Formula	Symmetry	System	Functional	Mean atomic volume [Å³ per atom]
InGaAs<sub>2</sub>	P3m1, No. 156	-	DFT (r2SCAN)	25.6
MgGaNO	Pca21	-	MACE-MPA-0 (machine-learned potential)	12.2
AgCd2InS4	I-42m	at 1.5 GPa	r2SCAN+rVV10	24.1
SnPt<sub>2</sub>S<sub>4</sub>Se<sub>2</sub>	P3m1, No. 156	uniaxial strain ∥ [1-100]: +1.5%	r2SCAN+D3(BJ)	21.0
CsBiIn<sub>2</sub>Br<sub>6</sub>	R3, No. 146	-	PET-OMat-S (machine-learned potential)	43.9
TiZn	P4/nmm, No. 129	-	r2SCAN+D3(BJ)-ATM	15.2
In<sub>3</sub>AlAs<sub>2</sub>Sb<sub>2</sub>	Cmm2, No. 35	-	hybrid DFT (HSE06)	30.1
In<sub>3</sub>GaP<sub>2</sub>Sb<sub>2</sub>	Cm, No. 8	1 GPa	SG4	27.6
Nb<sub>2</sub>Ge	P4/nmm, No. 129	-	DFT (r2SCAN)	17.2
Cs<sub>2</sub>ZnCl<sub>4</sub> (cesium tetrachlorozincate)	I4/mmm, No. 139	-	hybrid DFT (HSE06)	31.9
RbKSe<sub>5</sub>	Cm, No. 8	-	DFT (r2SCAN)	30.5
Zr<sub>2</sub>WC<sub>2</sub>	R3m, No. 160	-	DFT (PBEsol)	13.6
CsLiZnO<sub>2</sub>	I-4m2, No. 119	-	DFT-LDA	14.1
Te<sub>2</sub>Se	R3m, No. 160	1 GPa	DFT-LDA	28.0
MgIn2SnAs4	I-42m	-	PBEsol+D3(BJ)	26.9
GaAlAs<sub>2</sub>	P3m1, No. 156	+1% (0001) biaxial strain	DFT (PBEsol)	23.2